hexagonal TiSiC$_2$ [P6$_3$mc] (+3% biaxial strain in the (0001) plane) was studied in HSE06, where its calculated smallest direct gap equals 2.196 eV.